Simulation summary

PBEsol ΔSCF on r2SCAN+rVV10 geometries run on 0.25 ML O(hcp)/Ru(0001)-(2×2), C atom (in CH3O3S; bonded to 3 H and S) of reacted MeSO3H (split into CH3O3S (on Ru) and H (on O)), coverage 0.99 per nm² (remark: its lab check passed, but had no case like this; other products may be lower; the hole is probably overscreened in this small cell) finished: core-level C 1s binding energy (from the Fermi level, calibrated to one measured line) = 286.32 eV
HSE06 on r2SCAN geometries run on a-InGaZnO4 at a low density of 5.24 g/cm³, Ga atom (bonded to 5 O at 1.88 to 1.97 Å), defect-free, quenched sample 8 (remark: such values missed their lab check; a learned potential made the glass) finished: quadrupole coupling C_Q of ⁷¹Ga = 10.0 MHz
HSE06 run on Zr2Ni2In (space group P4/mbm), r2SCAN structure finished: mean Fermi velocity = 5.01 ×10⁵ m/s
ωB97X-D3(BJ) run on gaseous IrBr3, name: iridium tribromide finished: Ir-Br distance (center to ligand) = 2.313 Å, smallest Br-Ir-Br angle = 104 degrees, largest Br-Ir-Br angle = 153 degrees
ωB97M-V/SMD//B3LYP-D4 run on fourth intermediate in the aqueous cleavage of the Si-N bond of SiF2-NH in the ring SiF2NH(SiH2NH)2 (a cluster model of silicon nitride) by acid hydrolysis with H3O⁺, 3 further explicit waters, etchant at 1 mol/L, associative path; at this point: adduct finished: Si-N Wiberg bond order (bond to the leaving group) = 0.71, intrinsic atomic orbital charge on the central Si = 1.92 e, intrinsic atomic orbital charge on the leaving N = -1.18 e, Si-O Wiberg bond order (new bond) = 0.72
r2SCAN ΔSCF on r2SCAN+rVV10 geometries run on OH-terminated m-HfO2(-111) (terminal OH: 2.3 nm⁻², bridging OH: 2.3 nm⁻²), C atom (bonded to 3 H and C; 1.9 Å above the adsorbate-free surface's top heavy atom) of intact adsorbed ZnEt2, coverage 0.76 per nm² (remark: its lab check passed, but had no case like this) finished: core-level C 1s binding energy (from the vacuum level of the adsorbate-free surface, calibrated to one measured line) = 289.18 eV
vdW-DF2 run on clean RuAl(110) with adsorbed N2H4, coverage 1.00 per nm², intact (remark: the same calculation in r2SCAN+rVV10 missed its lab check) finished: adsorption energy (negative if bound) = -0.92 eV
ωB97X-D3(BJ) run on gaseous P(OH)2⁻, triplet, in loosely held pieces, anion of: dihydroxophosphorus (remark: a ground state's spin is unsure) finished: zero-point energy = 0.725 eV, lowest harmonic wavenumber = 56 cm-1, highest harmonic wavenumber = 3900 cm-1
r2SCAN-D4//ωB97X-D3(BJ) run on gas-phase dissociative electron attachment e⁻ + GaH2(OEt) → GaH(OEt)⁻ + H (remark: not checked against measurements) finished: thermochemical threshold energy at 0 K = 1.80 eV
LDA on r2SCAN+rVV10 geometries run on Al-for-Hf substitution at a (011)-plane 90° domain wall with head-to-tail polarization in the Pca2_1 phase of Hf0.5Zr0.5O2, a twin that exchanges b and c, by the operation (a,c,b), cations ordered in planes that alternate along a, charge -1, defect at (0, 0, 0) of the non-polar parent's cell, one defect per 75 Å² of wall, wall moving with oxygen staying in its cation tetrahedron (remark: not checked against measurements) finished: barrier for the same area of wall without the defect = 0.088 eV
r2SCAN run on Mo_Al at the Σ3 (112)[1-10] STGB in CsCl-type NiAl, substituting on the most compressed Al site, one solute atom per 0.80 nm² (remark: not checked against measurements) finished: segregation energy from a substitutional site in bulk NiAl (negative if bound) = -0.09 eV
r2SCAN run on α-quartz SiO2 (space group P3221), Hg on Si's site, net spin 1 μB at charge -1 and 0 μB at charge -2, in a metastable form at charge -2 (remark: from an extrapolated curve; such barriers missed their lab check, and real ones can be far lower) finished: classical capture barrier from the configuration-coordinate curves (hole capture at charge -2) = 2.45 eV
r2SCAN run on cerium-doped tetragonal-phase ZrO2 (P42/nmc), doping level 18.8% of cation sites, stress-free, one quasi-random Zr26Ce6O64 cell (remark: the same calculation in r2SCAN+rVV10 missed its lab check) finished: mean static permittivity (at fixed strain) = 51.7, lowest principal static permittivity (at fixed strain) = 22.2, middle principal static permittivity (at fixed strain) = 64.1, highest principal static permittivity (at fixed strain) = 68.8
r2SCAN run on α-Al2O3, Si_Al–C_Al pair, charge 0, C3 symmetry, local vibrational mode: the only one (remark: its lab check passed, but had no case like this) finished: isotope shift of the harmonic wavenumber (¹³C in place of ¹²C at the defect's C) = -28.3 cm-1
transition-state theory on r2SCAN+rVV10 run on bare W(110) surface, reaction [C4H9O3P]H* + MoO2Cl2 → [C4H9O3P]MoOCl2(OH)* at a full inhibitor layer of butylphosphonic acid (bound by BuPO3H2 → PC4H10O3* + ½ H2; 5.4 per nm²), less one molecule per cell,, 1.48 nm² cell, gas at 10 Pa (remark: not checked against measurements; from a constrained structure, not a true saddle; its electronic state is in doubt; other bonds change too; the reference layer relaxed to a lower form; the top may be a constrained point on the way into the layer; with estimated vibrations) finished: log10 of the reverse rate constant in s⁻¹ (400 °C) = -2.7
ωB97M-V//ωB97X-D3(BJ) run on gas-phase reaction e + CoF2(OH) → OH⁺ + CoF2 + 2e (remark: not checked against measurements) finished: thermochemical threshold energy at 0 K = 14.98 eV
r2SCAN+rVV10 run on bare TiC(100), reaction HfCl4 → HfCl3* + Cl*, 1.21 nm² cell finished: Bader charge of the reacting Ti atom at the transition state = 1.77 e, Bader charge of the reacting C atom at the transition state = -1.65 e, Bader charge of the reacting Hf atom at the transition state = 2.21 e, Bader charge of the reacting Cl atom at the transition state = -0.68 e
optB88-vdW//r2SCAN+rVV10 run on O-covered TiN(111) (1 ML O in the sites the next N layer would occupy), 1/3 of the O carrying H, reaction O-H* + Ru(tmm)(CO)3 → O-Ru(CO)3(tmm·H)* (Ru(tmm)(CO)3 = tricarbonyl(trimethylenemethane)ruthenium) at a full inhibitor layer of trimethoxy(propyl)silane (bound by Si(nPr)(OMe)3 + H* → SiC5H13O2* + CH4O; 1.8 per nm²), 1.62 nm² cell (remark: not checked against measurements; from a constrained structure, not a true saddle) finished: transition-state energy (relative to the separated reactants) = 0.90 eV, activation barrier (from the adsorbed state) = 1.68 eV, shift of the transition-state energy by the inhibitor (inhibited less uninhibited surface, each at its best site) = 0.27 eV
LAK on r2SCAN geometries run on amorphous Ga-Zn oxide (Ga:Zn = 1:2), O atom (bonded to 1 Ga and 3 Zn; 3.90 Å from the defect) at interstitial H (charge +1; as a hydroxyl; nearest metals Ga at 2.4 Å, Zn at 2.5 Å, Zn at 2.5 Å, Zn at 2.6 Å and Zn at 2.8 Å) (remark: such values missed their lab check; a learned potential made the glass; includes a lasting rearrangement of the glass; the sign means little, as η is near 1) finished: quadrupole coupling C_Q of ¹⁷O = 3.28 MHz
ωB97M-V//ωB97X-D3(BJ) run on gas-phase dissociation Rh(EtCp)(C2H4)2 → Rh(C2H4)2 + EtCp (remark: not checked against measurements) finished: bond dissociation energy at 0 K = 3.35 eV
PBEsol ΔSCF on r2SCAN+rVV10 geometries run on clean (010) face of orthorhombic NiSi (Pnma, shortest axis b), surface Ni atom (bonded to 4 Si, and to 2 C of the adsorbate; 0.2 Å above the adsorbate-free surface's top heavy atom) beside intact adsorbed aniline, coverage 0.89 per nm² (remark: its lab check passed, but had no case like this; the thin slab distorts; the surface is metastable, as it has a lower form) finished: core-level Ni 2p3/2 binding-energy shift (relative to the substrate's own line) = -0.54 eV
HSE06 on r2SCAN geometries run on amorphous In-Ga oxide (In:Ga = 1:2), O atom (bonded to 4 In; 3.63 Å from the defect) at interstitial H (charge -1; as H on metal; nearest metals Ga at 1.5 Å, Ga at 2.1 Å, In at 2.8 Å, Ga at 2.8 Å and In at 2.9 Å) (remark: such values missed their lab check; a learned potential made the glass; usually not the lowest form at this charge) finished: quadrupole coupling C_Q of ¹⁷O = 2.71 MHz
harmonic transition-state theory on optB88-vdW//rev-vdW-DF2 run on the reaction BF* → B* + F* on Mo(321) precovered with 23.4 B per nm², 1.11 nm² cell (remark: the same calculation in rev-vdW-DF2 missed its lab check on clean surfaces' barriers; the layer has a lower arrangement that the search missed) finished: log10 of the forward rate constant in s⁻¹ (200 °C) = 1.3, log10 of the forward rate constant in s⁻¹ (300 °C) = 3.3, log10 of the forward rate constant in s⁻¹ (400 °C) = 4.7
HSE06 on r2SCAN geometries (VASP) run on GaSb (space group F-43m), Mg on Ga's site at the antiphase boundary on (110), charge -1, relative to its site in the bulk (remark: not checked against measurements) finished: site energy (1.0 Å from the fault's middle, beside 1 Ga and 3 Sb) = 0.463 eV, site energy (3.3 Å from the fault's middle, beside 4 Sb) = -0.032 eV